r2SCAN on r2SCAN+rVV10 geometries predicts that a surface Ti atom (bonded to H and 9 Ti; level with the adsorbate-free surface's top heavy atom; one of 2 alike) beside the adsorbed product of the step H2O → OH* + H* (H2O dissociates at a bond to H) on pristine titanium (0001) substrate (0.84 nm⁻² coverage) (remark: the product may have lower forms) has a Bader charge of Ti (ground state) of 0.00 e and a Bader charge of Ti (with the core hole, counting its charge) of -0.56 e.
r2SCAN on r2SCAN+rVV10 geometries gives a surface Ti atom (bonded to 5 O, and to N of the adsorbate; 1.6 Å below the adsorbate-free surface's top heavy atom) beside intact adsorbed HNMe2 on hydroxylated anatase TiO₂(001) at a terminal OH coverage of 4.7 nm⁻² (0.78 nm⁻² coverage) (remark: the real surface's full reconstruction is left out; at best metastable, as a reacted form is lower) a Bader charge of Ti (ground state) of 2.31 e and a Bader charge of Ti (with the core hole, counting its charge) of 2.10 e.
r²SCAN gives interstitial Ti in amorphous Ru₇₂B₂₈ (seeded in the largest open-volume sites and relaxed, site-averaged) (remark: a learned potential made the glass) a Bader charge of Ti (at rest) of 1.49 e, a Bader volume of Ti (at rest) of 8.7 Å³, a magnetic moment of Ti (at rest) of 0 μB and a distance from Ti to its nearest atom (at rest) of 2.39 Å.
r2SCAN on r2SCAN+rVV10 geometries predicts that a surface Ti atom (bonded to 5 N, and to Cl of the adsorbate; 0.1 Å below the adsorbate-free surface's top heavy atom; one of 2 alike) beside the adsorbed product of the step TiCl3* → TiCl2* + Cl* (earlier: TiCl4 dissociates at its bond to Cl) on pristine TiN (100) facet (0.86 nm⁻² coverage) (remark: the product may have lower forms) has a Bader charge of Ti (ground state) of 1.82 e and a Bader charge of Ti (with the core hole, counting its charge) of 1.44 e.
r²SCAN predicts that Ti diffusing interstitially in hexagonal N₆Ta₅ in P6₃/mcm has a Bader charge of Ti (at the transition state) of 1.69 e, a magnetic moment of Ti (at the transition state) of 0.73 μB, a relaxation volume (at the transition state) of 12.8 Å³ and a shortest Ti-N distance (at the transition state) of 1.89 Å.
r²SCAN predicts that Na_Mg–Ti_Mg in rock-salt magnesium oxide (charge +1, atom: Ti with 6 O at 1.93 to 2.04 Å, part of the defect) has a Bader charge of Ti (ground state) of 2.28 e.
r²SCAN predicts that Ti on Hf's site next to a vacancy of Hf in HfSiO4 in I41/amd (charge 0, atom: Ti with 7 O at 1.84 to 2.18 Å, part of the defect) has a Bader charge of Ti (ground state) of 2.38 e.